With derived from the RPA on formation and cohesion (on PBEsol's orbitals), we obtain for tetragonal TiBa₃O₅ (space group I4/mcm) a formation energy per oxygen atom in the random phase approximation of -5.62 eV.
Calculations on monoclinic Ti₃Sr₂O₈ (space group C2/m) with derived from the RPA on formation and cohesion (on PBEsol's orbitals) yield a formation energy per oxygen atom in the random phase approximation of -5.29 eV.
With derived from the RPA on formation and cohesion (on PBEsol's orbitals), we obtain for orthorhombic GaY₃O₆ (space group Cmc2₁) a formation energy per oxygen atom in the random phase approximation of -5.75 eV.
With derived from the RPA on formation and cohesion (on PBEsol's orbitals), we obtain for γ-yttrium disilicate a formation energy per oxygen atom in the random phase approximation of -5.48 eV.
Calculations on rhombohedral lanthanum scandate (LaScO₃) (space group R3c) with derived from the RPA on formation and cohesion (on PBEsol's orbitals) yield a formation energy per oxygen atom in the random phase approximation of -6.23 eV.